Calculated properties

crystal	space group	method	r2SCAN-calculated average mh* [mₑ]	electron effective mass for density of states calculations [mₑ]	smallest principal value of the conduction-band effective mass tensor [mₑ]	largest principal value of the conduction-band effective mass tensor [mₑ]	CB to CB+1 separation ΔE at the CBM k-point [eV]	valence-band DOS effective mass [mₑ]
GaSiS	R-3m	a calculation of effective masses (r2SCAN on HSE06's structure, without spin-orbit coupling)	0.48	0.27	0.21	0.49	1.03	1.75
double perovskite Ba2ZnMoO6	-	a calculation of effective masses (r2SCAN on HSE06's structure, without spin-orbit coupling)	1.04	3.38	1.59	1.59	0.90	9.64